marcasite-type FeP2 (Pnnm) / HSE06 / computed E<sub>g</sub>^dir 2.05 eV / computed SOC-corrected band gap 1.55 eV; vs experiment: band gap 0.4 eV (C18)
Co1 O3 V1 (P-1, #2) / HSE06 / computed E<sub>g</sub>^dir 2.76 eV
Eu1 Sc2 Se4 (Pnma, #62) / HSE06 / computed E<sub>g</sub>^dir 1.48 eV
Cl4 Cs2 Np1 O2 (C2/m, #12) / HSE06 / computed E<sub>g</sub>^dir 3.48 eV
Ni2Fe3Sb(PO4)6 (R3) / HSE06 / computed E<sub>g</sub>^dir 4.13 eV / computed SOC-corrected band gap 4.12 eV
Au1 F6 P1 (Fm-3m, #225) / HSE06 / computed E<sub>g</sub>^dir 3.43 eV / computed SOC-corrected band gap 2.99 eV / computed smallest same-k valence-to-conduction gap with SOC 3.00 eV
Cl1 Cs1 F6 (R-3m, #166) / r2SCAN / computed E<sub>g</sub>^dir 3.63 eV
Co1 Cs3 N6 O12 (Fm-3, #202) / r²SCAN+U / computed E<sub>g</sub>^dir 3.21 eV
Rb2Na2ZrTe4 (C222) / HSE06 / computed E<sub>g</sub>^dir 2.37 eV / computed SOC-corrected band gap 2.33 eV / computed smallest same-k valence-to-conduction gap with SOC 2.33 eV
Cs3CaSn2F9 (P-3m1) / HSE06 / computed E<sub>g</sub>^dir 4.32 eV / computed SOC-corrected band gap 3.86 eV / computed smallest same-k valence-to-conduction gap with SOC 4.04 eV
Li2 O4 Pu1 Rb2 (C2/m, #12) / r2SCAN / computed E<sub>g</sub>^dir 1.55 eV / computed SOC-corrected band gap 1.21 eV
Sr6Cu(CN2)2N3 (P21/c) / r2SCAN / computed E<sub>g</sub>^dir 1.50 eV